First-principles data

Rh5Fe2Si (#55) by r²SCAN -> bulk elastic modulus 236 GPa
MoNa3O4 (#31) by r2SCAN+U+rVV10 -> bulk elastic modulus 43 GPa